DFT results

HSE06 hybrid DFT run on free-standing 2H-WS2 monolayer with an adsorbed Hf atom (remark: the same atoms are lower as another defect; such sites, shapes and spins missed their lab check) finished: h_Hf above the outer atomic plane (q = +1) = 1.73 Å, Bader charge of Hf for the defect in charge state +1 = 1.15 e, shortest Hf–S interatomic distance at charge 0 = 2.43 Å, h_Hf above the outer atomic plane (q = 0) = 1.65 Å, Bader charge of Hf for the defect in charge state 0 = 1.09 e, total spin moment, charge state -1 = 1 μB